a regular Si-O bond near the interface of SiO2 on Si0.75Ge0.25(001) strained to Si (0.6 Å into the Si0.75Ge0.25 from interface 1, total charge 0, reaction: Si-O + H2O → Si-OH + H-O) was studied in r²SCAN + harmonic transition-state theory (remark: one path at one site in one model; only H's modes are counted; no tunnelling; not checked against measurements), where its kinetic isotope effect on the forward rate, hydrogen over deuterium (at 125 °C) equals 4.0 and its kinetic isotope effect on the forward rate, hydrogen over deuterium (at 400 °C) equals 2.5. A Si dangling bond (backed by three Si, a model of the Pb1 centre) near the interface of SiO2 on Si(001) (model 3) (1.0 Å into the Si from interface 1, total charge 0, reaction: Si• + H2 → Si-H + H) was studied in r²SCAN + harmonic transition-state theory (remark: one path at one site in one model; only H's modes are counted; no tunnelling; the same calculation in HSE06 missed its lab check), where its kinetic isotope effect on the forward rate, hydrogen over deuterium (at 125 °C) equals 4.3, its kinetic isotope effect on the forward rate, hydrogen over deuterium (at 400 °C) equals 2.7, its kinetic isotope effect on the reverse rate, hydrogen over deuterium (at 125 °C) equals 1.5 and its kinetic isotope effect on the reverse rate, hydrogen over deuterium (at 400 °C) equals 1.5. Within r²SCAN + harmonic transition-state theory, a Si-centred dangling bond with C₃ back-bonds near the nitrogen-incorporated SiO2/4H-SiC polar-face interfaces (0.7 Å into the 4H-SiC from interface 1, the Si face, (0001), of 4H-SiC against nitrided SiO2, total charge 0, reaction: Si-H + H2O → Si-OH + H2) (remark: one path at one site in one model; only H's modes are counted, with one too many at the saddle; no tunnelling; not checked against measurements) is found to have a kinetic isotope effect on the forward rate, hydrogen over deuterium (at 125 °C) of 1.3, a kinetic isotope effect on the forward rate, hydrogen over deuterium (at 400 °C) of 1.2, a kinetic isotope effect on the reverse rate, hydrogen over deuterium (at 125 °C) of 0.4 and a kinetic isotope effect on the reverse rate, hydrogen over deuterium (at 400 °C) of 0.8. Within r²SCAN + harmonic transition-state theory, O vacancy near the amorphous HfO2/amorphous InGaZn4O7 interface (6.7 Å into the amorphous InGaZn4O7 from interface 1, total charge +1, reaction: H in the O vacancy → the vacancy + H on a nearby anion) (remark: one path at one site in one model; only H's modes are counted; no tunnelling; not checked against measurements) is found to have a kinetic isotope effect on the forward rate, hydrogen over deuterium (at 125 °C) of 2.1 and a kinetic isotope effect on the forward rate, hydrogen over deuterium (at 400 °C) of 1.7.